Calculated properties

1. ferroelectric lithium metaniobate, B-for-Li substitution: HSE (remark: a further charge may be stable) highest stable charge state 2 e, lowest charge state that is stable 0.00 e
2. rutile germanium oxide in P4$_2$/mnm, #136, F-for-O substitution: HSE (remark: a further charge may be stable; this method missed its lab check) highest stable charge state 1 e, lowest charge state that is stable 0.00 e